VO in Pm-3m, cubic, NM calculation / PBE / bulk modulus B: 258 GPa
Hg2O in C2/c, monoclinic / r2SCAN+rVV10 / bulk modulus B: 46 GPa
MnCo4Ga2Al in I4/mmm / r2SCAN / bulk modulus B: 183 GPa
rhombohedral Ir3Te8 / r2SCAN / bulk modulus B: 75 GPa
ZrTa2V6 in P-3m1 / PBE / bulk modulus B: 174 GPa
Rb2LiYBr6 elpasolite in Fm-3m, cubic / r2SCAN / bulk modulus B: 20 GPa
KPbBi in Pnma / r2SCAN+rVV10 / bulk modulus B: 22 GPa
WN2 in P-6m2 / r2SCAN / bulk modulus B: 376 GPa
CsTl2SbTe4 in I-42m / r2SCAN+rVV10 / bulk modulus B: 16 GPa
ScNiP in P-62m, hexagonal / r2SCAN / bulk modulus B: 151 GPa
BaRh3In2 in P6/mmm, hexagonal / r2SCAN / bulk modulus B: 105 GPa
Cr4As2O9 in P321, trigonal / r2SCAN+rVV10 / bulk modulus B: 57 GPa
PdSi2O6 in C2/m, monoclinic / r2SCAN+rVV10 / bulk modulus B: 55 GPa
BaMgIn in Pnma, orthorhombic / PBE / bulk modulus B: 25 GPa
YOsAl in Pnma, no spin / r2SCAN / bulk modulus B: 122 GPa
Eu2Nb5O9 in P4/mmm / PBE / bulk modulus B: 181 GPa
CsBi2CdO6 in P-1, triclinic / r2SCAN+rVV10 / bulk modulus B: 42 GPa
Ta2TcB2 in P4/mbm, tetragonal / r2SCAN / bulk modulus B: 307 GPa
BeB2O4 in Cc, no spin / r2SCAN / bulk modulus B: 245 GPa
Ba3SrB8O16 in P2/c, monoclinic / r2SCAN+rVV10 / bulk modulus B: 70 GPa
TlAlTi3O8 in R-3m, rhombohedral / r2SCAN+rVV10 / bulk modulus B: 66 GPa
MoIrSi in Pnma, orthorhombic / PBE / bulk modulus B: 260 GPa
NiGa2 in Fm-3m, cubic / r2SCAN / bulk modulus B: 123 GPa
K2LaTa2O7 in I4/mmm, tetragonal / r2SCAN / bulk modulus B: 107 GPa
Ta3Cr3BP2 in P-62m, hexagonal / r2SCAN / bulk modulus B: 268 GPa
BaNdCr2O6 in Fm-3m / PBE / bulk modulus B: 180 GPa
EuRe2Al4 in I4/mmm, tetragonal / r2SCAN / bulk modulus B: 153 GPa
La2NiZn5 in Amm2, orthorhombic / PBE / bulk modulus B: 67 GPa
Sr2ZnTeO6 in Fm-3m / r2SCAN / bulk modulus B: 144 GPa
MgTiRh6B in F-43m, cubic / r2SCAN / bulk modulus B: 226 GPa
Ti3Ni8In5 in Pm-3m, cubic / r2SCAN / bulk modulus B: 154 GPa
LaPdAuSn2 in P4/nmm, tetragonal / r2SCAN / bulk modulus B: 95 GPa